Calculated properties

[r²SCAN] C15 Pd2Ca, under 4 GPa pressure (remark: without LO-TO splitting): top zone-centre optical mode = 271 cm⁻¹
[MACE-MPA-0 (machine-learned potential)] Ni2Pd2SiGe3 in Pm (remark: without LO-TO splitting): top zone-centre optical mode = 327 cm⁻¹